## a shorted capacitor of polar (Pca21) HfO2 (001) between W-ended WN(0001) electrodes, 8 cation planes thick, NiAs-type WN strained to fit the film, abrupt single-domain model, polarization counted from cubic fluorite
PBEsol on r2SCAN+rVV10 geometries results
remark: not checked against measurements; the electrode is strained by up to 6.7%
out-of-plane internal field E_int in the film (positive if parallel to the polarization): 2.2 MV/cm